Simulation summary

- atomic Al adsorbed on Al/Co-terminated CoAl(110) precovered with 6.6 O per nm², supercell area of 0.91 nm²: rev-vdW-DF2 shortest bond from adsorbate Al to surface Co 2.56 Å, shortest bond from adsorbate Al to surface Al 2.71 Å